Compound  Case  Functional  Quadrupole coupling eQVzz/h of ⁶⁹Ga [MHz]  Net spin on the atom (in its Voronoi cell) [electrons]
hexagonal GaN  Ga-on-N antisite (GaN), charge -1, spin 1/2, about Cs symmetry, nucleus: Ga with 3 N at 1.97 to 1.98 Å and 1 Ga at 2.20 Å, 2.2 Å from the atom with the most spin  r2SCAN on HSE06 geometries  -26.8  0.013